First-principles data

La₂AgO₂ (#139) / r2SCAN meta-GGA / permittivity at 633 nm (ε1) 5.7 / permittivity at 633 nm (ε2) 3.8
TaNiPt (#40) / r2SCAN meta-GGA / permittivity at 633 nm (ε1) 21 / permittivity at 633 nm (ε2) 20
Ba2MgPd2Al (Ibam) / r2SCAN+rVV10 / permittivity at 633 nm (ε1) -8.3 / permittivity at 633 nm (ε2) 12
Ti₆TaMo₂ (#12) / r2SCAN meta-GGA / permittivity at 633 nm (ε1) -1.5 / permittivity at 633 nm (ε2) 22
BaRhBiSb (#63) / r2SCAN+rVV10 / permittivity at 633 nm (ε1) 1.3 / permittivity at 633 nm (ε2) 16
Mg7Rh2In2 (Immm) / r2SCAN meta-GGA / permittivity at 633 nm (ε1) -5.0 / permittivity at 633 nm (ε2) 19
ZrRh₄Sn₆ (#121) / r2SCAN meta-GGA / permittivity at 633 nm (ε1) 13 / permittivity at 633 nm (ε2) 17
MgTiCuIn (P4mm) / r2SCAN meta-GGA / permittivity at 633 nm (ε1) 5.3 / permittivity at 633 nm (ε2) 27